Simulation summary

r²SCAN predicts that Ca2Au3ZnGe4 (space group P-4m2) has a field gradient Vzz (Ca) of 1.33 ×10²¹ V/m², a field gradient's asymmetry (Ca) of 0.00, a quadrupole coupling size (Ca) of 1.31 MHz, a highest NQR line (Ca) of 0.282 MHz, a field gradient Vzz (Zn) of -2.65 ×10²¹ V/m² and a field gradient's asymmetry (Zn) of 0.00.

r²SCAN predicts that Hf4MnN2 (space group Cmcm) has a mean Bader basin volume (Hf) of 14.3 Å³, a mean Bader basin volume (Mn) of 21.3 Å³ and a mean Bader basin volume (N) of 12.3 Å³.

r²SCAN predicts that YbPd5Al2 (space group I4/mmm) has a resistivity times mean free path along worst axis of 16.2 ×10⁻¹⁶ Ω m².

r²SCAN gives Ba4AgN (space group P21/c) a mean Bader charge (Ba) of 0.81 e, a mean Bader charge (Ag) of -1.29 e and a mean Bader charge (N) of -1.85 e.

HSE06 gives C14H12O8Zn2 (space group I41/a) a calculated band gap of 6.06 eV.

r²SCAN gives Y2CoRh (space group P4/mmm) a unscreened plasma energy of free electrons of 1.98 eV, a least unscreened plasma energy over polarisations of 1.59 eV, a lowest plasmon of 10.57 eV, a plasmonic quality −ε1/ε2 at 633 nm of 0.20, a sunlight absorbed by an opaque piece of 43 % and a daylight through a 10 nm film of 29 %.

r²SCAN predicts that GdAgS2 (space group P41212) has a bulk modulus of 53 GPa.

r²SCAN gives Sc2AsP (space group P63/mmc) a mean Bader basin volume (Sc) of 10.8 Å³, a mean Bader basin volume (As) of 30.0 Å³ and a mean Bader basin volume (P) of 28.1 Å³.

r2SCAN+U+rVV10 gives C5H11MnNO6 (space group Cc) an electron density of states mass of 9.4 m_e, an effective density of conduction states at 300 K of 7.2e+20 per cm³, a distance to the next conduction band of its spin of 0.02 eV, a hole mass of 30 m_e, a hole density of states mass of 20 m_e and an effective density of valence states at 300 K of 2.2e+21 per cm³.

r2SCAN+U predicts that CsFe2P5O16 (space group Pc) has an electrons per atom (filled shells, Cs 5p) of 6.0, a band centre from the valence band top (filled shells, Cs 5p) of -5.50 eV, an electrons per atom (filled shells, Fe 3d) of 5.6, a band centre from the valence band top (filled shells, Fe 3d) of -5.63 eV, an electrons per atom (filled shells, P 3p) of 1.1 and a band centre from the valence band top (filled shells, P 3p) of -5.61 eV.

r2SCAN+U+rVV10 predicts that Rb2VI5 (space group Cm) has an energy above hull of 65 meV/atom, a density of 3.98 g/cm³ and a formation energy with spin-orbit coupling of -1.080 eV/atom.

r²SCAN predicts that Sr2MgCu3Ge4 (space group P-4m2) has a unscreened plasma energy of free electrons of 4.73 eV, a least unscreened plasma energy over polarisations of 3.43 eV, a lowest plasmon of 13.49 eV, a plasmonic quality −ε1/ε2 at 633 nm of 0.84, a sunlight absorbed by an opaque piece of 39 % and a daylight through a 10 nm film of 55 %.

r2SCAN+rVV10 gives K2Na2SeS (space group P4mm) a field gradient Vzz (S) of 0.093 ×10²¹ V/m², a field gradient's asymmetry (S) of 0.00, a quadrupole coupling size (S) of 0.156 MHz and a highest NQR line (S) of 0.078 MHz.

r2SCAN+U gives MnFe(PO4)2 (space group P21/m) a shear modulus of 45.8 GPa, a Young's modulus of 110 GPa, a Poisson ratio of 0.20, a density of 3.65 g/cm³, a hydrostatic bulk modulus of 60.7 GPa and a universal anisotropy index of 1.3.

r²SCAN gives V6MnGa (space group Pm-3) a log moment slope with log volume of 3.13 and a hydrostatic bulk modulus of 165 GPa.

r2SCAN+U gives Mn2TiSnO6 (space group R3) a site moments (Ti) of 0.03 μB.

r²SCAN gives KTlRhF6 (space group P312) a field gradient Vzz (K) of 0.55 ×10²¹ V/m², a field gradient's asymmetry (K) of 0.00, a quadrupole coupling size (K) of 0.805 MHz, a highest NQR line (K) of 0.402 MHz, a field gradient Vzz (Tl) of 14.5 ×10²¹ V/m² and a field gradient's asymmetry (Tl) of 0.00.

r2SCAN+rVV10 shifted to the HSE06 gap predicts that Ag2PbSeS (space group I4cm) has a calculated onset above band gap of 0.34 eV, an onset of direct absorption at 10 per μm of 1.96 eV, a direct absorption at 589 nm of 16 per μm and an efficiency of an ideal solar cell 0.5 μm thick by direct absorption of 22.2 %.

r²SCAN gives Nd3RuO7 (space group Amm2) an elastic constant (C44) of 75.8 GPa, an elastic constant (C55) of 56.3 GPa and an elastic constant (C66) of 91.9 GPa.

r²SCAN gives HfRh (space group Pnma) an interband ε2 (3 eV) of 18 and an interband ε2 (5 eV) of 13.

r2SCAN shifted to the HSE06 gap gives CaAgSb (space group Pnma) a calculated onset above band gap of 0.78 eV, an onset of direct absorption at 10 per μm of 1.76 eV, a direct absorption at 589 nm of 23 per μm and an efficiency of an ideal solar cell 0.5 μm thick by direct absorption of 6.3 %.

r²SCAN predicts that Sc2HfTaN4 (space group P2/m) has an elastic constant (C46) of 29.7 GPa.

r²SCAN predicts that Ti3Mn4Ga (space group P4/mmm) has a volume of 14.5 Å³/atom.

r²SCAN predicts that MgZr2Ga2 (space group P4/mbm) has a bulk modulus of 105 GPa.